With PBE, we obtain for a (010) slab of ordered Zr<sub>0.5</sub>Ti<sub>0.5</sub>Si<sub>2</sub> [Amm2, #38] (thickness t = 3.6 Å) an electronic DOS in a window of about ±0.2 eV centered on the Fermi energy of 0.949 states/eV per atom.
With PBE+D3(BJ), we obtain for a sheet of SnGeSe4 [P2/m] (2 layers) (remark: doubtful) an electronic DOS in a window of about ±0.2 eV centered on the Fermi energy of 0.106 states/eV per atom.
Calculations on a (001) slab of Au (thickness t = 4.1 Å) with LDA (VWN) yield an electronic DOS in a window of about ±0.2 eV centered on the Fermi energy of 0.373 states/eV per atom.
Calculations on L12 LuGa<sub>3</sub> with LDA yield an electronic DOS in a window of about ±0.2 eV centered on the Fermi energy of 0.382 states/eV per atom and an average Fermi velocity of 8.006 10⁵ m/s.
Calculations on PtCu<sub>2</sub> intermetallic [I4/mmm, #139] with r2SCAN yield an electronic DOS in a window of about ±0.2 eV centered on the Fermi energy of 0.343 states/eV per atom and an average Fermi velocity of 8.591 10⁵ m/s.
With r2SCAN+rVV10, we obtain for PdTa2S4Se2 [Cm] an electronic DOS in a window of about ±0.2 eV centered on the Fermi energy of 0.143 states/eV per atom.
With PBEsol, we obtain for the (010) surface of HfTiNbN3 [Imm2] (8.7 Å film) an electronic DOS in a window of about ±0.2 eV centered on the Fermi energy of 0.437 states/eV per atom.
With LDA, we obtain for the (010) surface of Pt2AuAg [C2/m] (7.0 Å film) an electronic DOS in a window of about ±0.2 eV centered on the Fermi energy of 0.754 states/eV per atom.
With PBE, we obtain for the (10-10) surface of MnBi [P63/mmc] (11.2 Å film) an electronic DOS in a window of about ±0.2 eV centered on the Fermi energy of 0.497 states/eV per atom, a DOS spin polarization near E<sub>F</sub> of -5.78 % and a maximum site-projected spin moment of 3.662 Bohr magnetons.
Calculations on a (111) slab of awaruite (Ni<sub>3</sub>Fe) (thickness t = 4.1 Å) with WC yield an electronic DOS in a window of about ±0.2 eV centered on the Fermi energy of 1.214 states/eV per atom, a DOS spin polarization near E<sub>F</sub> of -66.67 % and a maximum site-projected spin moment of 2.897 Bohr magnetons.
With LDA, we obtain for a sheet of zirconium telluride ZrTe<sub>2</sub> [P-3m1, #164] (N = 3 layers) an electronic DOS in a window of about ±0.2 eV centered on the Fermi energy of 0.320 states/eV per atom.
Calculations on a (10-10) slab of Zr<sub>2</sub>CAl MAX phase [P6<sub>3</sub>/mmc, #194] (thickness t = 5.7 Å) with PBE yield an electronic DOS in a window of about ±0.2 eV centered on the Fermi energy of 0.887 states/eV per atom.